DFT results

[harmonic transition-state theory on r2SCAN+rVV10//rev-vdW-DF2] loss of one H atom from adsorbed CH3CH(CH3)OH to the Ru(0001) surface, leaving CH3CH(CH2)OH* and H*, at a CH2CHCHCH2 precoverage of 2.0 per nm², supercell area of 1.02 nm² (remark: the same calculation in rev-vdW-DF2 missed its lab check on clean surfaces' barriers; any barrier to entering the layer is left out; may be too fast, as any rise to the separated fragments isn't counted): log10 of the reactive uptake coefficient at 300 °C, excluding site blocking by the layer = -3.1
[harmonic transition-state theory on RPBE//rev-vdW-DF2] SiH3N(CH3)2* → SiH2N(CH3)2* + H*, Co/Si-terminated CoSi(100), 0.6 iPr-dad nm⁻² precoverage, 1.56 nm² cell, iPr-dad: 1,4-diisopropyl-1,4-diazabutadiene (remark: may be too fast, as any rise to the separated fragments isn't counted): log10 of the reactive uptake coefficient at 300 °C, excluding site blocking by the layer = -2.1